formula; system; functional; Hirshfeld charge on the La atom [e]; Hirshfeld charge on each cyclopentadienyl ligand [e]; Hirshfeld charge on the silyl ligand [e]; Hirshfeld spin population on the La atom; Hirshfeld spin population on each cyclopentadienyl ligand; Hirshfeld spin population on the silyl ligand
gaseous LaCp2(SiH3)⁻; doublet, anion of: bis(cyclopentadienyl)(silyl)lanthanum; ωB97X-D3(BJ); 0.22; -0.38; -0.45; 0.79; 0.09; 0.02